the zinc chromium sulfide Zn₂CrS₄ (Fd-3m) was studied in r2SCAN+rVV10, where its net magnetic moment equals 0.29 μB/atom.

The (40-1) surface plane of B11 P1 Si2 (Cm) was studied in r2SCAN (remark: may be polar), where its surface energy equals 3.00 J/m2.

The (21-30) surface plane of nickel aluminum silicide Ni₁₂Al₁₁Si (P-3m1) (non-spin-polarized) was studied in r2SCAN, where its surface energy equals 1.88 J/m2.

Within r2SCAN+DMFT at 600 K with a fixed double counting, paramagnetic, Cr3CAs (Cmcm) (double counting: fixed, bands: r2scan, kelvin: 600) is found to have a paramagnet's gap by DMFT of 0.0 eV, a lasting local moment by DMFT of 1.38 μB and an instantaneous local moment by DMFT of 2.31 μB.

the lithium bismuth selenide Li₂Bi₄Se₇ (R-3m) was studied in r2SCAN+rVV10, where its shear modulus equals 12 GPa and its Young's modulus equals 31 GPa.

Within r2SCAN+U, the titanium vanadium oxide TiV₂O₆ (Pmn2₁) is found to have a density of 4.48 g/cm³ and an energy above competing phases of 14 meV/atom.

Within r2SCAN+rVV10, PbYO (R-3m) (no spin) is found to have a formation energy of -2.20 eV/atom.

Within r2SCAN, the silver rhodium hafnium oxide Ag₂RhHfO₅ (P1) (remark: the magnetic order is undecided) is found to have a largest atomic moment of 0.52 μB, a magnetisation of 0.03 T, a size of the spin polarisation at Fermi level of 19 % and a lead of parallel spins over the best other order of -4 meV per magnetic atom.

Fe3ZnAl4 (Im-3m) was studied in PBEsol, where its volume equals 12.0 Å³/atom.

Within HSE06, the potassium dysprosium fluoride K₃DyF₆ (P3m1) (remark: 4f levels left out) is found to have a computed band gap of 6.91 eV.

The (301) surface of VCrMn4Co6B6 (Pm) was studied in r2SCAN, where its surface energy equals 3.03 J/m2.

Within PBEsol+DMFT at 600 K with a fixed double counting, paramagnetic, Ti2Fe3Ga (P63/mmc) (double counting: fixed, kelvin: 600) is found to have a paramagnet's gap by DMFT of 0.0 eV, a mass enhancement by DMFT of 2.50, an electronic heat capacity coefficient γ by DMFT, per formula unit of 108.8 mJ/(mol K²), a paramagnet's largest lasting local moment along one axis by DMFT of 1.00 μB and a largest instantaneous local moment along one axis by DMFT of 2.02 μB.

the potassium manganese arsenide KMnAs (P4/nmm) was studied in r2SCAN, where its volume equals 24.7 Å³/atom.

the potassium cobalt oxide K₉Co₇O₁₆ (P2) was studied in r2SCAN+U, where its energy above competing phases equals 58 meV/atom.

Within r2SCAN, CaTi₅Ag intermetallic (P6/mmm) is found to have a formation energy of 0.21 eV/atom.

Al2 Ge1 Sb2 (P6₃/mmc) was studied in r2SCAN+rVV10, where its density equals 4.70 g/cm³, its energy above competing phases equals 344 meV/atom, its cohesive energy equals 3.27 eV/atom and its states at Fermi level equals 0.13 per eV per atom.

Fe2TiO4 (C2/m) was studied in HSE06 (remark: the magnetic order is undecided), where its largest atomic moment equals 3.49 μB, its magnetisation equals 1.21 T and its lead of parallel spins over the best other order equals 0.0 meV per magnetic atom. Experiment gives Fe2TiO4 (phase not stated) an ordered moment of 4.2 μB (for Fe, 4.2 K). Experiment gives Fe2TiO4 (spinel, Fd-3m) a saturation moment per atom of 0.0514 μB.

the barium yttrium telluride BaY₂Te₄ (Cm) was studied in HSE06, where its computed least direct gap equals 1.55 eV and its computed band gap with spin-orbit coupling equals 1.35 eV.

CrTiNb2S4 (P2/c) was studied in r2SCAN+rVV10, where its volume equals 15.3 Å³/atom.

the lanthanum manganese phosphide LaMn₂P₄ (I4/mmm) was studied in r2SCAN, where its bulk modulus equals 108 GPa.

zircon-type ScAsO₄ (non-spin-polarized) was studied in r2SCAN+U, where its density equals 4.41 g/cm³.

Ag2GaAlTe4 (I-4) was studied in r2SCAN+rVV10, where its shear modulus equals 17 GPa and its Young's modulus equals 46 GPa.

Within r2SCAN+rVV10, Ge3As4 (P4/nmm) is found to have a volume of 19.8 Å³/atom.

the nickel copper silicide NiCuSi₂ (Pmmm) was studied in r2SCAN, where its volume equals 12.6 Å³/atom.

Within r2SCAN, YNbCo (P4/nmm) is found to have a formation energy of -0.05 eV/atom.

Within r2SCAN, BaSrIn2Se5 (Pbca) is found to have a density of 5.18 g/cm³, an energy above competing phases of 29 meV/atom and a cohesive energy of 3.85 eV/atom.

Within r2SCAN, the lanthanum bismuth oxide La₆BiO₁₂ (R-3) is found to have a shear strain at the peak stress of 20 % and an ideal shear strength of the (001) planes along a of 8.8 GPa.

the scandium indium selenide ScIn₃Se₆ (P3m1) was studied in r2SCAN+rVV10, where its density equals 5.24 g/cm³, its energy above competing phases equals 27 meV/atom and its cohesive energy equals 3.81 eV/atom.

the hafnium vanadium oxide Hf₄VO₈ (Pmmn) (double counting: following, bands: pbesol, kelvin: 600) was studied in PBEsol+DMFT at 600 K, paramagnetic, where its paramagnet's gap by DMFT equals 0.0 eV, its mass enhancement by DMFT equals 1.95, its electronic heat capacity coefficient γ by DMFT, per formula unit equals 16.0 mJ/(mol K²), its paramagnet's largest lasting local moment along one axis by DMFT equals 0.96 μB and its largest instantaneous local moment along one axis by DMFT equals 2.17 μB.

N6 P3 Ti1 (P2₁) was studied in r2SCAN+rVV10, where its net magnetic moment equals 0.00 μB/atom.

the magnesium selenide MgSe (P4/nmm) was studied in DD-RSH-CAM with spin-orbit coupling, where its computed excess of the least direct gap over the band gap by DD-RSH-CAM equals 0.00 eV.

Na3LiFe4O12 (R3) was studied in r2SCAN, where its shear modulus equals 50 GPa and its Young's modulus equals 129 GPa.